Computed values

Calculations on Al2LaO6Sc in P-3m1 (+1.5% uniaxial strain parallel to [11-20]) with HSE yield a calculated band gap of 5.07 eV.
Calculations on As2Hg4Sr in R-3m (ε = -2.4% along [11-20], all other strain components zero) with GGA-PBEsol yield a calculated band gap of 0.00 eV.
Calculations on Bi3InSe2Te4 in Imm2 with GGA-PBEsol yield a calculated band gap of 0.00 eV.
Measurements on Si0.5Ge0.5 (alloy, amorphous) find an optical gap of 1.43 eV (film, hydrogenated a-Si,Ge:H, about 50 at.% Ge, magnetron sputtered, Tauc plot). Calculations on zinc-blende SiGe in F-43m (+2% uniaxial strain along [001]) with OFR2 yield a calculated band gap of 0.54 eV.
With WC, we obtain for Ba2In in P-62m a calculated band gap of 0.00 eV.
Calculations on FeMnZn2 in I4/mmm (pressurized to 3 GPa) with PBEsol+DMFT yield a calculated band gap of 0.00 eV.
With DFT-LDA, we obtain for CdNa2Se3SiTe in Cm (pressurized to 0.5 GPa) a calculated band gap of 0.79 eV.
Calculations on F6NO2Ta in C2/m with rev-vdW-DF2 yield a calculated band gap of 3.51 eV.